Calculations on rhombohedral PbSnSSe (#160) ((0001) biaxial strain, ε = -2%) with r2SCAN meta-GGA yield a lattice constant a of 4.155 Å, a density of 6.867 g/cm³ and a strain normal to the (0001) plane of 2.032 %. With HSE06 hybrid DFT, we obtain for rhombohedral Na2CaPbBr6 (#146) a lattice constant a of 7.504 Å, a lattice constant c of 20.24 Å, a density of 3.901 g/cm³ and a mean distance to the nearest neighbour of 2.936 Å. Calculations on YZr4O9 (P1) with r2SCAN meta-GGA yield a lattice constant a of 5.196 Å, a lattice constant b of 6.050 Å, a lattice constant c of 6.311 Å, a density of 5.798 g/cm³, a mean distance to the nearest neighbour of 2.108 Å and a shortest distance from O to its first shell of neighbours of 2.038 Å. With r2SCAN meta-GGA, we obtain for monoclinic Mg6Hf2ZrIn3 (#12) (under 4 GPa pressure) a lattice constant a of 10.70 Å, a lattice constant b of 6.035 Å, a lattice constant c of 7.477 Å, a density of 6.459 g/cm³, a mean distance to the nearest neighbour of 3.015 Å and a shortest distance from Hf to its first shell of neighbours of 3.013 Å. Calculations on tetragonal CuIn3P2S2 (#115) with r2SCAN meta-GGA yield a lattice constant a of 4.084 Å, a lattice constant c of 11.25 Å, a density of 4.726 g/cm³ and a mean distance to the nearest neighbour of 2.458 Å. Calculations on SiGeO4 (P1) (at 4 GPa) with HSE06 hybrid DFT yield a lattice constant a of 4.778 Å, a lattice constant b of 7.245 Å, a lattice constant c of 7.281 Å, a density of 3.759 g/cm³, a mean distance to the nearest neighbour of 1.645 Å and a shortest distance from Ge to its first shell of neighbours of 1.722 Å. With r2SCAN meta-GGA, we obtain for PtCu3 (Pm-3m) a lattice constant a of 3.684 Å, a density of 12.81 g/cm³, a mean distance to the nearest neighbour of 2.605 Å, a shortest distance from Pt to its first shell of neighbours of 2.605 Å and a longest distance from Pt to its first shell of neighbours of 2.605 Å. As measured, PtCu3 (Pm-3m) has a = 3.68 Å (cP4). With r2SCAN meta-GGA, we obtain for tetragonal BaTiO3 (#99) ((110) biaxial strain, ε = -0.8%) a lattice constant a of 3.964 Å, a lattice constant c of 4.080 Å, a density of 6.040 g/cm³, a mean distance to the nearest neighbour of 2.085 Å and a shortest distance from Ti to its first shell of neighbours of 1.831 Å. Experiment gives unstrained BaTiO3 (P4mm) a density of 6.02 g/cm³ (300 K). Experiment gives unstrained BaTiO3 (tetragonal, P4mm) a = 3.995, c = 4.034 Å (298 K). With r2SCAN meta-GGA, we obtain for baddeleyite-type TiO2 (P21/c) a lattice constant a of 4.802 Å, a lattice constant b of 4.869 Å, a lattice constant c of 5.036 Å, a density of 4.573 g/cm³, a mean distance to the nearest neighbour of 1.907 Å and a β of the conventional cell of 99.84 °. Experimentally, TiO2 (P21/c) has a density of 4.72 g/cm³ (akaogiite). Calculations on KLuTe2 (R-3m) with r2SCAN meta-GGA yield a lattice constant a of 4.415 Å, a lattice constant c of 24.49 Å, a density of 5.655 g/cm³, a mean distance to the nearest neighbour of 3.165 Å and a mean distance from Lu to its 6 nearest neighbours of 3.052 Å. With r2SCAN meta-GGA, we obtain for orthorhombic BaMnN3 (#63) a lattice constant a of 4.163 Å, a lattice constant b of 12.46 Å, a lattice constant c of 5.645 Å, a density of 5.312 g/cm³ and a mean distance to the nearest neighbour of 1.778 Å. Calculations on rhombohedral AgAuSn (#166) with r2SCAN meta-GGA yield a lattice constant a of 4.570 Å, a lattice constant c of 21.69 Å, a density of 10.76 g/cm³ and a mean distance to the nearest neighbour of 2.781 Å. Calculations on hexagonal Ti3C2Ge (#194) ((0001) biaxial strain, ε = +1.6%) with r2SCAN meta-GGA yield a lattice constant a of 3.140 Å, a lattice constant c of 17.65 Å, a density of 5.294 g/cm³, a mean distance to the nearest neighbour of 2.230 Å, a shortest distance from C to its first shell of neighbours of 2.104 Å and a longest distance from C to its first shell of neighbours of 2.217 Å. In the lab, unstrained Ti3C2Ge (P63/mmc) shows a = 3.09, c = 17.76 Å and a density of 5.55 g/cm³ (theoretical density from lattice parameters). Calculations on orthorhombic Ca2NiPtGa (#44) (under 1.5 GPa pressure) with r2SCAN meta-GGA yield a lattice constant a of 4.112 Å, a lattice constant b of 8.834 Å, a lattice constant c of 5.434 Å, a density of 6.792 g/cm³, a mean distance to the nearest neighbour of 2.668 Å and a shortest distance from Ca to its first shell of neighbours of 2.981 Å. Calculations on tetragonal Al3NAs2 (#119) ((001) biaxial strain, ε = +4.5%) with r2SCAN meta-GGA yield a lattice constant a of 3.893 Å, a lattice constant c of 14.51 Å, a density of 3.697 g/cm³, a mean distance to the nearest neighbour of 2.251 Å, a shortest distance from As to its first shell of neighbours of 2.422 Å and a longest distance from As to its first shell of neighbours of 2.429 Å. With r2SCAN meta-GGA, we obtain for tetragonal Mg3BN3 (#123) ((001) biaxial strain, ε = +2%) a lattice constant a of 3.139 Å, a lattice constant c of 7.790 Å, a density of 2.721 g/cm³, a mean distance to the nearest neighbour of 1.750 Å, a shortest distance from Mg to its first shell of neighbours of 2.002 Å and a longest distance from Mg to its first shell of neighbours of 2.287 Å. In the lab, Mg3BN3 (hexagonal, Mg3BN3(I), low-pressure phase, P63/mmc) shows a density of 2.39 g/cm³.